Computed values

[HSE06] CrRu3 (P63/mmc): elastic stiffness coefficient c33 = 640.7 GPa, elastic stiffness coefficient c44 = 184.9 GPa, VRH Poisson's ratio = 0.274, aggregate compressional wave velocity VP = 7.120 km s⁻¹, isotropic aggregate VS = 3.974 km s⁻¹, ΘD (elastic) = 563.8 K
[HSE12] FeCo5Pd2 (P3m1), (11-20) facet, 5.1 Å slab (remark: doubtful: the cells may be in different spin or electronic states, so their differences needn't come from the stated change): DOS within ~0.2 eV of EF = 0.095 states/eV per atom, near-EF spin polarization = 83.66 %, highest spin magnetic moment among all atomic sites = 3.397 μ_B
[PBEsol] Pb6SSe2Te3 (P3m1), Ga_Pb defect (site 1 of 6), 1 in every 18 substituted: ΔE_sub = 1.02 eV
[r2SCAN+SOC] Nb2Ge (I4/mcm), Zr_Nb defect, 1 in every 16 substituted: DOS within ~0.4 eV of EF = 0.656 states/eV per atom
[LDA] Y3Cu (P4/mmm), (110) facet, 7.3 Å slab (remark: doubtful: it includes the strain energy of another functional's geometry): specific surface energy = 1.23 J/m2
[HSE06] Mg5Pd (P31m), Pt_Pd defect, 1 in every 12 substituted: DOS within ~0.4 eV of EF = 0.331 states/eV per atom
[PBEsol] cubic Laves phase TbAl2, Y_Tb defect, 1 in every 8 substituted: DOS within ~0.4 eV of EF = 2.200 states/eV per atom, near-EF spin polarization = -76.29 %, total magnetization of the cell = 43.68 μ_B, highest spin magnetic moment among all atomic sites = 6.047 μ_B
[PBEsol] BaSr2CaSb2O (I4mm), (100) facet, 9.9 Å slab: electron affinity χ = 2.10 eV
[PBEsol] Fe4Ni5, (100)-oriented slab, slab thickness ca. 11 Å, Miller indices {110} in the underlying cubic lattice, Co substitution at the outermost Fe positions: vacuum work function = 4.63 eV
[HSE06] InTaO4 (C2/m): calculated maximum bandgap in the neighbourhood of the Fermi energy = 5.186 eV, calculated occupied-unoccupied gap = 5.186 eV
[r2SCAN+rVV10] PdAl (P213), Mn substituting for Pd, 1 in 32: DOS within ~0.4 eV of EF = 0.216 states/eV per atom, near-EF spin polarization = -8.81 %, total magnetization of the cell = 4.232 μ_B, highest spin magnetic moment among all atomic sites = 3.908 μ_B
[MS1] YbZn11 (I41/amd), Au_Zn defect (site 1 of 3), 1 in every 22 substituted (remark: doubtful): DOS within ~0.4 eV of EF = 0.193 states/eV per atom
[MACE-MPA-0 (machine-learned potential)] Cd4Zn2Se3STe2 (Cm): Voigt–Reuss–Hill shear modulus = 14.04 GPa, VRH Young's modulus = 37.69 GPa, Γ-point frequency of the computational cell's topmost phonon branch = 240.7 1/cm, mixing enthalpy with respect to P3m1 Cd2ZnS2Te and P3m1 Cd2ZnSe2Te = 10.60 meV/atom, VRH Poisson's ratio = 0.342, aggregate compressional wave velocity VP = 3.362 km s⁻¹
[r2SCAN+SOC] Mo6Ag (Fmmm), (010) facet, 10.9 Å slab (remark: doubtful: it includes the strain energy of another functional's geometry): specific surface energy = 2.57 J/m2
[PBEsol] Cs8AgAu3Bi4 (C2/m): ΔEf = -0.40 eV atom⁻¹
[PBEsol+SOC] Fe8MnSi15 (I4mm): DOS within ~0.4 eV of EF = 0.407 states/eV per atom, highest spin magnetic moment among all atomic sites = 3.108 μ_B, largest magnitude of the atomic orbital moment μL = 0.015 μ_B
[PBEsol] L12 TiPt3 (Pm-3m), (311) facet, 5.9 Å slab: specific surface energy = 2.51 J/m2
[r2SCAN+SOC] RhPt (P4/nmm), (001) facet, 7.7 Å slab: vacuum work function = 5.52 eV
[BEEF-vdW] PdNiAuIn2 (P3m1), neutral Pd_In defect (next to 3 Au and 6 Pd), 30-atom cell, μi = μi(pure element) (remark: doubtful: it includes the strain energy of another functional's geometry): defect formation enthalpy ΔHf = 0.44 eV
[HSE06] Sc2ZnO4 (R3m), neutral V_Sc defect (6-fold site), 28-atom simulation cell: calculated maximum bandgap in the neighbourhood of the Fermi energy = 3.029 eV, calculated occupied-unoccupied gap = 0.998 eV, total magnetization of the cell = 3 μ_B, highest spin magnetic moment among all atomic sites = 0.728 μ_B
[r2SCAN] CsRbCa2Bi2 (P4mm), neutral Bi vacancy (site 1 of 2), 24-atom cell, from the pure elements: defect formation enthalpy ΔHf = 3.85 eV
[PET-MAD-S 1.6 (machine-learned potential)] LaIrGe (P213): mean atomic volume = 23.0 Å³ per atom
[PBEsol] LaHf2Ir2 (I4/mmm), (100) facet, 6.7 Å slab: vacuum work function = 3.80 eV
[r2SCAN+rVV10+SOC] Ni2Ge (P-62m), neutral Ge-on-Ni antisite (13-fold site), 27-atom cell: DOS within ~0.4 eV of EF = 0.298 states/eV per atom
[SevenNet-l3i5 (machine-learned potential)] LiGaMn2O6 (R3): Voigt–Reuss–Hill shear modulus = 73.52 GPa, VRH Young's modulus = 187.5 GPa, elastic stiffness coefficient c11 = 246.5 GPa, elastic stiffness coefficient c12 = 99.08 GPa, elastic stiffness coefficient c13 = 83.12 GPa, elastic stiffness coefficient c33 = 230.8 GPa
[PBEsol] ordered Cd0.8Hg0.2Se (I-4m2), (100) facet, 8.6 Å slab: electron affinity χ = 4.48 eV
[LDA] YCu4P2 (P42/mnm), neutral P_Cu defect, 28-atom cell, μi = μi(pure element) (remark: doubtful: it includes the strain energy of another functional's geometry): defect formation enthalpy ΔHf = 1.25 eV
[HSE06+D3] ZnPSeS2 (C2/m), sheet, 2 layers: electron affinity χ = 3.52 eV
[PBEsol] AgInSn2 (P4/mmm), (110) surface, 4.7 Å film: specific surface energy = 0.55 J/m2
[r2SCAN] K2H6PbO6 (R-3): lattice constant a = 6.647 Å; vs experiment: a = 6.621, c = 12.975 Å (diffraction)
[r2SCAN+SOC] LaRh4Ge2 (P42/mnm), neutral V_Rh defect, 28-atom simulation cell: DOS within ~0.4 eV of EF = 0.680 states/eV per atom
[HSE06] FeBi2F8 (C2/m), (001) surface, 8.8 Å film: ionization energy = 4.64 eV